Calculated properties

According to DD-PBE0 on HSE06 geometries, As replacing Ge neighboring a Ge-site vacancy in rutile GeO$_{2}$ (charge -2, spin 1/2, about C1 symmetry, nucleus: Ge with 6 O at 1.74 to 1.97 Å, 1.91 Å from the atom with the most spin) (remark: the isotropic part lacks core polarization) has an isotropic ⁷³Ge hyperfine coupling a of 10.1 MHz and an axial ⁷³Ge hyperfine coupling b (A∥ = a + 2b) of 0.34 MHz.